Computed values

crystal & case & method & remark & result \\
\hline
OH-terminated amorphous SiO2 (4.1 OH/nm²) & reaction O-H* + O-Ru(C5H5)* → (O)2Ru* + CpH (later ligand exchange; following O-H* + RuCp2 → O-Ru(C5H5)* + CpH; the grafted Ru is bonded to one O and one OH of the surface), surface cell area 1.45 nm² & r2SCAN+rVV10 & not checked against measurements; one patch of a glass that a learned potential made & ΔE_rxn (separated products, best site found) 3.42 eV \\
the fcc Ir(111) / 6.9 N atoms per nm² / fcc Ir(111) junction & listed from the bottom up, close-packed rows parallel, the two leads aligned & r2SCAN + Landauer transport & this method missed its lab check on sharp joins of pure metals; an idealized interface & specific resistance (resistance × area) 0.643 fΩ m²; mean electron reflection probability 54.9 %; Landauer conductance per unit area 0.8543 ×10¹⁵ S/m² \\
bare TiN(100) & reaction Mo(PhEt)2 → C16H19Mo* + H* (by C-H scission, on the surface's metal atoms; Mo(PhEt)2 = bis(ethylbenzene)molybdenum) at a full inhibitor layer of acetylacetone (enol) (bound by Hacac → C5H7O2* + ½ H2; 3.4 per nm²), less one molecule per cell,, 1.78 nm² cell & rev-vdW-DF2//r2SCAN+rVV10 & not checked against measurements; its electronic state is in doubt & transition-state energy referenced to the reactants at infinite separation 1.60 eV; activation energy from the adsorbed state 2.22 eV; ΔE_TS = E_TS(with inhibitor) − E_TS(without inhibitor), best site on each surface 1.41 eV \\
dissociative electron attachment to gas-phase Si(O)HBr yielding Si(O)H⁻ + Br & - & ωB97M-V//ωB97X-D3(BJ) & not checked against measurements & thermochemical onset at 0 K 1.66 eV \\